First-principles data

Within r2SCAN+U, MnFe2Sb2(PO4)5(SO4) (P1, no. 1) is found to have a volume of 13 A^3/atom.
Ca4Sc7HfZr4AsS23 (P1, no. 1) was studied in r2SCAN+rVV10, where its volume equals 23 A^3/atom.